Computed values

an isolated slab with 6 metal-atom layers built from bulk P21/c HfO$_{2}$ in the (-111) orientation (bare, doped with 2 Dy for Hf and 1 O vacancy per 44 Å² cell, dopants in the middle layers) was studied in LDA on r2SCAN+rVV10 geometries (remark: not checked against measurements), where its solution energy (taking up bixbyite Dy2O3 and giving off monoclinic HfO2) equals 0.708 eV per Dy and its magnitude of the change on doping in the vacuum-level step equals 0.46 eV.